Simulation summary

Task: estimate the r2SCAN+rVV10, quasi-harmonic to first order result for CdIn2SnSb4 (I-42m).
Answer: r²SCAN orientation-averaged coefficient of linear thermal expansion at room temperature 5.3 10⁻⁶/K, mean linear CTE (300–1000 K, r2SCAN) 5.6 10⁻⁶/K, average Grüneisen parameter at room temperature (r2SCAN) 0.62 and thermal pressure coefficient αK_T at room temperature calculated with r²SCAN 0.72 MPa/K

Task: estimate the r²SCAN result for CrFe2P3(100) (P21/c).
Answer: γ_surf 1.51 J m-2

Task: estimate the r²SCAN result for Mo2GaB2 (Cmmm).
Answer: total magnetic moment per atom 0.00 μ_B/atom

Q: What does r2SCAN+U+rVV10 give for Bi2FeO5 (P21) (remark: the magnetic order is undecided)?
A: The maximum on-site magnetic moment is 3.76 μ_B, the magnetisation μ0M is 0.14 T, the magnitude of the spin polarisation P at the Fermi energy is 94 % and the lowest energy among non-FM spin configurations, referenced to FM is -54.2 meV per magnetic atom.

Task: estimate the r²SCAN result for Gd2Si2O7 (P21/c) (remark: not an altermagnet, but too close in energy to one to be ranked).
Answer: current spin polarization along the optimal direction 0.00 %, max. AM spin splitting 0.00 eV and mean altermagnetic band splitting 0.000 eV

Experimentally, ZnTe (zincblende, F-43m) has a band gap of 2.3 eV.
Q: What does r2SCAN+rVV10 give for ZnTe (Pnnm)?
A: The theoretical min. direct gap is 1.95 eV.

Task: estimate the GGA-PBEsol result for inverse spinel NiAl2O4 (P4122).
Answer: theoretical min. direct gap 1.42 eV

Task: estimate the r2SCAN+U result for YCoMnO5 (Pbam).
Answer: theoretical min. direct gap 1.32 eV

Q: What does r2SCAN+rVV10 give for Sc2SiSe5 (P63/mmc)?
A: The total magnetic moment per atom is 0.00 μ_B/atom.

Q: What does r2SCAN+rVV10 give for NiTe7O15 (P1)?
A: The theoretical energy band gap is 1.19 eV.

When AlP (F-43m) is measured, the bulk modulus is 95 GPa.
Task: estimate the GGA-PBEsol result for zinc-blende AlP (F-43m).
Answer: bulk modulus 87 GPa

Task: estimate the r²SCAN result for SrCoMnN2 (P42/mmc).
Answer: formation enthalpy -0.39 eV per atom

Task: estimate the r²SCAN result for FeIr2B (P63/mmc).
Answer: shear modulus 107 GPa and tensile modulus 284 GPa

Task: estimate the r2SCAN+rVV10 result for TiWO5 (P21).
Answer: volume per atom 11.2 Å³ per atom

Q: What does HSE give for GaBAs2 (I-42d)?
A: The theoretical energy band gap is 1.48 eV.

Task: estimate the r2SCAN+rVV10 result for YNiGaS4 (Pnma).
Answer: total magnetic moment per atom 0.00 μ_B/atom

Q: What does r²SCAN give for LaThCo4B4 (Cmmm)?
A: The bulk modulus is 162 GPa.

Task: estimate the r²SCAN result for SrCoPd (P21/m) (remark: the magnetic order is undecided).
Answer: maximum on-site magnetic moment 2.08 μ_B and magnitude of the spin polarisation P at the Fermi energy 51 %

Task: estimate the r2SCAN+U+rVV10 result for CrVF8 (C2/m).
Answer: volume per atom 13.9 Å³ per atom

Q: What does r²SCAN give for Ba2Sb2O7 (Imma)?
A: The mass per unit volume is 6.42 g/cm3, the energy above the convex hull of competing phases is 19 meV atom⁻¹ and the cohesive energy per atom is 4.88 eV per atom.

Task: estimate the r²SCAN result for Ca2La3Ge5 (Cmcm).
Answer: mass per unit volume 5.44 g/cm3, energy above the convex hull of competing phases 44 meV atom⁻¹, cohesive energy per atom 4.38 eV per atom and density of states at the Fermi level 0.49 per eV per atom

Task: estimate the r²SCAN result for Li6Mn2ON2S (P4mm).
Answer: formation enthalpy -1.07 eV per atom

Q: What does r²SCAN give for Ti3Co8ZnSi4(321) (Pm-3m)?
A: The γ_surf is 2.54 J m-2.

Q: What does r2SCAN+DMFT at 600 K with a fixed double counting give for Fe7Co8Sn (I4/mmm)?
A: The magnetic-ion character at the poorer band edge in DMFT, set to 0 if gapless or if a wide band determines the gap is 0.00 % and the mean long-time local moment on iron in dynamical mean-field theory is 2.45 μ_B.

Task: estimate the r²SCAN result for Co4H (Pm-3m).
Answer: volume per atom 9.0 Å³ per atom

Q: What does r2SCAN+rVV10 give for TiV2Se3 (P63/mmc)?
A: The volume per atom is 18.4 Å³ per atom.

Task: estimate the r2SCAN+U result for NiFe2SiO6 (P-1).
Answer: lowest energy among non-FM spin configurations, referenced to FM -126 meV per magnetic atom

Task: estimate the r2SCAN+rVV10 result for LaHfAsO6 (P312).
Answer: formation enthalpy -2.90 eV per atom

Task: estimate the r²SCAN result for BaCr2SnS5 (P-1).
Answer: formation enthalpy -1.24 eV per atom

Task: estimate the a fit to the RPA's screening (on r2SCAN's bands) result for γ-AgI.
Answer: inverse screening length 1.17 Å⁻¹

Task: estimate the r2SCAN+U result for CuMnBO3 (P1).
Answer: total magnetic moment per atom 0.00 μ_B/atom

Q: What does r²SCAN give for SrLaCuN2 (P-3m1)?
A: The volume per atom is 20.9 Å³ per atom.